1. TiIrO4 [Cmmm], +2% uniaxial strain along [001], other dimensions held: GGA-PBEsol (remark: without LO-TO splitting) highest Γ-point phonon frequency 748 1/cm
2. TiRuO4 [P21/c]: HSE magnetic moment 0.3 μ_B/atom